The (10-10) surface of wurtzite MgTe (P63mc) (8.0 Å film) was studied in WC, where its ionization potential equals 5.87 eV. The (110) surface of Hf6Al2CN (C2/m) (9.5 Å film) was studied in GGA-PBEsol, where its work function equals 3.43 eV.